Simulation summary

LaNi<sub>2</sub>Si<sub>2</sub> in I4/mmm, r2SCAN structure | r2SCAN + spin-orbit coupling + Boltzmann transport with a constant relaxation time (remark: the same calculation in r2SCAN missed its lab check on Hall coefficients for a constant mean free path) | ordinary weak-field Hall coefficient at 295 K (negative if electron-like) (field along a): 1.89 ×10⁻¹⁰ m³/C | ordinary weak-field Hall coefficient at 295 K (negative if electron-like) (field along c): -1.78 ×10⁻¹⁰ m³/C | ordinary weak-field Hall coefficient at 295 K (negative if electron-like) (averaged over directions): 0.664 ×10⁻¹⁰ m³/C
oxygen vacancy near the a-Al<sub>2</sub>O<sub>3</sub>/a-SiO<sub>2</sub> interface, 3.7 Å into the amorphous Al2O3 from interface 1, at a site bonded to 3 Al | HISS (remark: one site in one model; a metastable level in HSE06; the same calculation in HSE06 missed its lab check) | transition level above valence band of amorphous Al2O3 (+1/0): 3.24 eV
N_O defect in a-Ga-Zn-O (Ga/Zn = 1/5), at an O site originally bonded to Zn at 1.89 Å, Zn at 1.94 Å, Zn at 1.96 Å, Zn at 2.19 Å, Fermi level at the conduction band minimum, against ½N2 and ½O2 | HISS (remark: a learned potential made the glass; not checked against measurements, and a related check on crystals missed; a single hole may be bound too weakly; one site in one model) | formation energy (charge 0): 4.62 eV
O interstitial in amorphous In-Ga-Zn-O (In:Ga:Zn = 2:3:1), at a site where it rests at charge 0 as a peroxide ion, with O bonded to In at 2.11 Å, In at 2.17 Å, and O bonded to In at 2.12 Å, In at 2.12 Å | DD-PBE0 (remark: a learned potential made the glass; not checked against measurements, and a related check on crystals missed; a single hole may be bound too weakly; one site in one model; a lower form of another sort isn't counted) | effective correlation energy U: -0.65 eV
free pair of neutral neon and tellurium atoms, lowest electronic state found, relative to the separate atoms | scalar-relativistic ωB97M-V (remark: not checked against measurements) | interaction energy (0.2 Å apart): 9389.7 eV | interaction energy (0.25 Å apart): 5783.2 eV | interaction energy (0.3 Å apart): 3826.9 eV | interaction energy (0.35 Å apart): 2669.7 eV | interaction energy (0.4 Å apart): 1908.8 eV | interaction energy (0.45 Å apart): 1379.6 eV
an isolated pair of neutral Co and Ir atoms, lowest electronic state found, relative to the separate atoms | scalar-relativistic LDA (remark: not checked against measurements; lacks spin-orbit coupling, which matters here) | interaction energy (1.6 Å apart): 0.479 eV | interaction energy (1.8 Å apart): -4.125 eV | interaction energy (2 Å apart): -5.320 eV
(111)-oriented CoSi<sub>2</sub> with a bare surface ending in the atomic planes Si, Co, Si, C atom (bonded to 3 H and N; one of 8 alike) of intact adsorbed Sn(NMe2)4, coverage 0.91 per nm² | RPBE ΔSCF on r2SCAN+rVV10 geometries (remark: not checked against measurements; partly dissociated, with a bond stretched by over 18%; at best metastable, as a reacted form is lower) | core-level C 1s binding-energy shift (relative to C bonded to 3 H and N in gaseous Sn(NMe2)4, after adding the adsorbate-free surface's work function): -0.49 eV
gas-phase reaction Bi(iPr)3 → BiH(iPr)2 + propene | ωB97M-V//PBE0-D3(BJ) (remark: not checked against measurements) | reaction enthalpy at 298 K: 89.5 kJ/mol | Gibbs energy of reaction at 298 K and 1 bar: 35 kJ/mol | Gibbs energy of reaction at 500 K and 1 bar: -3 kJ/mol | Gibbs energy of reaction at 700 K and 1 bar: -41 kJ/mol
SiH<sub>3</sub>(NiPr<sub>2</sub>) on an otherwise clean W(110) surface, coverage 0.88 per nm², reacted: split into SiC6H16N (on W) and H (on W), 1 C-H bond opened | r2SCAN+rVV10 (remark: this method missed its lab check; other products may be lower) | reactive adsorption energy from the gas (negative if exothermic): -4.45 eV
zinc monoselenide (ZnSe) in F-43m, (111) lamella of four hexagonal-stacked layers, both faces together, repeated every 52 Å | HSE06 on r2SCAN geometries (remark: not checked against measurements) | calculated band gap without the fault: 2.420 eV
amorphous SiBCN with 8% H (modelled as Si28B24N54C8H10), reaction B-C + HF → B-F + H-C of one molecule with one B-C bond, at one 1.78 Å bond picked as typical, with the attacked B bonded to 3 N and 1 C, and the leaving C to 3 B and 1 Si at angles of 81°, 94° and 122° to the bond, in the product | r2SCAN+rVV10 (remark: the glass is a bond-switching model; the molecule splits at another bond first) | distance from the attacked B to the leaving C: 2.86 Å | distance from the attacked B to the molecule's F: 1.44 Å | distance from the molecule's F to the transferred H: 3.40 Å | distance from the leaving C to the transferred H: 1.08 Å
[Ru(C<sub>7</sub>H<sub>6</sub>N<sub>2</sub>)(OH)(H<sub>2</sub>O)<sub>4</sub>]²⁺ complex in water, octahedral, doublet, ligand bound by 1 ring N, protonated at ring N; ligand, in any protonation state: benzimidazole | B3LYP-D4/C-PCM with no outer waters | bond length from Ru to the ligand's ring N: 2.029 Å | bond length from Ru to hydroxide: 1.919 Å | shortest bond length from Ru to water: 2.107 Å | longest bond length from Ru to water: 2.128 Å
aqueous cleavage of the Si-O bond of SiF3-OSO2OH (a cluster model of SiO2 in sulfuric acid) by HF with H3O⁺, 3 further explicit waters, etchant at 1 mol/L, its parts already together, associative path | r2SCAN-D4/SMD//B3LYP-D4 (remark: this method missed its lab check; in ωB97M-V/SMD it lies below a neighboring minimum, so is no barrier from that side) | Gibbs energy of the second transition state relative to the separated reactants (Si-O breaks, 25 °C): -25.7 kJ/mol
fluorinated wurtzite ZnO(10-10), with 11.9 F per nm², O atom (in CHO2; bonded to C, and to 2 Zn of the surface) of reacted HCOOH (split into CHO2 (on Zn) and H (on O)), coverage 0.75 per nm² | PBEsol ΔSCF on r2SCAN+rVV10 geometries (remark: not checked against measurements; the surface is metastable, as it has a lower form; other products may be lower) | core-level O 1s binding-energy shift (relative to O bonded to C in gaseous HCOOH): -0.19 eV
[1-210]-tilt symmetric grain boundary on (10-14) in hcp-Re | r2SCAN + Landauer transport (remark: this method missed its lab check; may not be converged) | specific resistance: 0.806 fΩ m² | mean electron reflection probability: 53.5 % | Landauer conductance per area: 0.6633 ×10¹⁵ S/m²
the reaction MoO(acac)* → Mo(acac)* + O* on Mo(110), acac: acetylacetonate | harmonic transition-state theory on rev-vdW-DF2 (remark: this method missed its lab check on barriers; the barrier may be far too high, as the path may not begin at the reactant's lowest pose) | log10 of the forward rate constant in s⁻¹ (200 °C): 1.6 | log10 of the forward rate constant in s⁻¹ (300 °C): 3.6 | log10 of the forward rate constant in s⁻¹ (400 °C): 4.9 | log10 of the backward rate constant in s⁻¹ (300 °C, per site at unit coverages): 5.6
homogeneous gas-phase silylation step ScBr<sub>3</sub> + SiH<sub>2</sub>Cl<sub>2</sub> → Sc(SiHCl<sub>2</sub>)Br<sub>2</sub> + HBr | collision-limit rate theory on ωB97M-V//ωB97X-D3(BJ) (remark: not checked against measurements; no saddle was found, and the real rate may be far lower) | log10 of an upper bound on the reaction probability per collision (100 °C, high-pressure limit): -21.3 | log10 of an upper bound on the reaction probability per collision (200 °C, high-pressure limit): -16.9 | log10 of an upper bound on the reaction probability per collision (300 °C, high-pressure limit): -14.0 | log10 of an upper bound on the reaction probability per collision (400 °C, high-pressure limit): -11.9
gas-phase dissociation SiMe2(NHMe) → SiMe(NHMe) + CH3 | r2SCAN-D4//ωB97X-D3(BJ) (remark: not checked against measurements) | bond dissociation energy at 0 K: 2.09 eV
4-layer stack of H-MoTe2 in AbA BcB CbC BaB stacking, sites lettered from the bottom, anions in capitals | optB86b-vdW (remark: not checked against measurements) | spacing between the facing atomic planes of layers 1 and 2 (from the bottom): 3.449 Å | spacing between the facing atomic planes of layers 2 and 3 (from the bottom): 3.412 Å | spacing between the facing atomic planes of layers 3 and 4 (from the bottom): 3.452 Å
reaction SiCl2OCH(CH2N(CH3)2)(CH3)* → SiClOCH(CH2N(CH3)2)(CH3)* + Cl* on Ni/Si-terminated NiSi(010) (axes b < a < c) | r2SCAN+rVV10//rev-vdW-DF2 (remark: not checked against measurements; the surface itself rearranges) | reaction energy (each species adsorbed separately): -0.26 eV
gaseous pentakis(dimethylamido)tantalum (Ta(NMe2)5), N atom (bonded to 2 C and Ta; N-C 1.45 Å, N-Ta 1.98 Å), isolated molecule | r2SCAN ΔSCF on r2SCAN+rVV10 geometries (remark: its lab check passed, but lacked some of these elements) | core-level N 1s binding energy (from the vacuum level, calibrated to one measured line): 403.32 eV | core-level N 1s binding-energy shift (relative to N bonded to 3 H in gaseous NH3): -2.20 eV | initial-state part of the N 1s shift (relative to N bonded to 3 H in gaseous NH3): 0.24 eV | final-state (screening) part of the N 1s shift (relative to N bonded to 3 H in gaseous NH3): -2.44 eV
FE HfO<sub>2</sub>(001) (Pca2_1) between Si-terminated WSi<sub>2</sub>(001) plates with no voltage across them, 8 cation planes thick, tetragonal WSi2 strained to fit the film, abrupt single-domain model, polarization counted from cubic fluorite | PBEsol on r2SCAN+rVV10 geometries (remark: the same calculation in r2SCAN+rVV10 missed its lab check; includes any change in the interface's bonding) | change in the electron barrier on polarization switching (pointing away from the electrode minus toward it): -0.61 eV
Mg substituting for Ni at the Σ5 (310)[001] symmetric tilt grain boundary in CsCl-type NiAl, one solute atom per 0.78 nm² | DFT (PBEsol) (remark: not checked against measurements) | segregation energy from a substitutional site in bulk NiAl (negative if bound) (most stable site): -1.16 eV
clean (-111)-oriented monoclinic ZrO<sub>2</sub> surface, O atom (bonded to H and C, and to Zr of the surface) of intact adsorbed acetic acid, coverage 0.75 per nm² | HSE06 ΔSCF on r2SCAN+rVV10 geometries (remark: its lab check passed, but had no case like this; at best metastable, as a reacted form is lower) | core-level O 1s binding energy (from the vacuum level of the adsorbate-free surface, calibrated to one measured line): 538.43 eV | core-level O 1s binding-energy shift (relative to the substrate's own line): 3.25 eV
reaction CH3* → CH2* + H* on Al-terminated RuAl(100) precovered with 7.4 CH3 per nm², 1.07 nm² cell | optB88-vdW//rev-vdW-DF2 (remark: the same calculation in rev-vdW-DF2 missed its lab check on clean surfaces' barriers) | reverse activation barrier from the separately adsorbed products: 1.07 eV | energy of the transition state less that on the clean surface, both relative to the gas: 0.44 eV
reaction TaCp2* → Ta(cyclo[CCHCHCHCH])(Cp)* + H* on Si-terminated TaSi2(10-12) | harmonic transition-state theory on r2SCAN+rVV10//rev-vdW-DF2 (remark: the same calculation in rev-vdW-DF2 missed its lab check on barriers; the surface itself rearranges) | log10 of the forward rate constant in s⁻¹ (200 °C): 8.7 | log10 of the forward rate constant in s⁻¹ (300 °C): 9.4 | log10 of the forward rate constant in s⁻¹ (400 °C): 9.9 | log10 of the backward rate constant in s⁻¹ (300 °C, per site at unit coverages): -0.9
zincblende indium monoarsenide in F-43m, point defect Co<sub>In</sub>, with the pure elements as reservoirs | r2SCAN+rVV10 with HSE06 band edges (remark: not checked against measurements) | formation energy with Fermi level in mid gap: 1.77 eV | most stable charge with Fermi level in mid gap: -1 e
gaseous TiCl3I, name: trichloroiodotitanium | binary-encounter-Bethe (BEB) theory on Hartree-Fock orbitals with an ωB97M-V threshold (remark: not checked against measurements; Hartree-Fock's electronic state may differ from DFT's) | peak total electron-impact ionization cross section: 16.6 Å² | electron energy at the peak of the ionization cross section: 68 eV
amorphous hydrogenated silicon nitride (SiN:H) with 20 atomic percent hydrogen (simulation cell Si<sub>44</sub>N<sub>62</sub>H<sub>26</sub>), reaction Si-N + H2O → Si-OH + H-N of one molecule with one Si-N bond, at one 1.74 Å bond picked for a low transition state, with the attacked Si bonded to 4 N, and the leaving N to 1 H and 2 Si at angles of 115° and 124° to the bond | r2SCAN on r2SCAN+rVV10 geometries (remark: barely checked against measurements; the glass is a bond-switching model; probably about 0.2 eV too low, to judge by coupled cluster on molecules; the attacked bond doesn't fully break) | transition-state energy (relative to the free gas and the empty glass): 0.34 eV
low-density a-InGaZnO<sub>4</sub> model with ρ = 5.53 g·cm⁻³, O atom (bonded to 1 In, 1 Ga and 1 Zn; 2.65 Å from the defect) at interstitial H (charge -1; as a hydroxyl; nearest metals Zn at 2.4 Å, In at 2.5 Å, In at 2.5 Å, In at 2.6 Å and Ga at 2.9 Å) | LAK on r2SCAN geometries (remark: such values missed their lab check; a learned potential made the glass; it may ionize in a larger cell; metals trap two of the electrons, and in HSE06 such forms are almost never as stable as charge +1) | quadrupole coupling C_Q of ¹⁷O: 3.93 MHz
gaseous WF6 | PBE0-D3(BJ) | dipole moment: 0.01 D | HOMO energy: -12.77 eV | calculated HOMO-LUMO gap: 8.29 eV | zero-point energy: 38.1 kJ/mol | standard entropy at 298 K: 353 J/(mol K)
all-amorphous HfO<sub>2</sub>-on-InGaZnO<sub>4</sub> stack, model's only O atom bonded to two Hf in the amorphous HfO2 in a stack | PBEsol on HSE06 geometries (remark: atoms' shifts narrowly missed their lab check; one small model of the interface; the band offset between the layers probably has the wrong sign) | initial-state O 1s binding-energy shift (relative to the mean line inside the amorphous InGaZnO4): -0.94 eV